1. Ni4Hg3Sn3 (P2/m), -1.5% equibiaxial strain in (001): DFT (LDA) electronic DOS in a window of about ±0.2 eV centered on the Fermi energy 0.440 states/eV per atom, strain energy per atom 3.798 meV atom⁻¹, average in-plane normal stress (+ tensile, − compressive) -2.348 GPa
2. Ag2GaFeTe4 (I-4): DFT-PBEsol electronic DOS in a window of about ±0.2 eV centered on the Fermi energy 0.641 states/eV per atom, spin polarisation near the Fermi level -12.73 %, maximum spin magnetic moment on a single atom 2.752 μ_B
3. manganese monotelluride (P6_3/mmc), under an applied pressure of 2 GPa: DFT-PBEsol (remark: doubtful) electronic DOS in a window of about ±0.2 eV centered on the Fermi energy 0.463 states/eV per atom
4. SrZn2Sb2 (P-3m1): RPBE electronic DOS in a window of about ±0.2 eV centered on the Fermi energy 0.037 states/eV per atom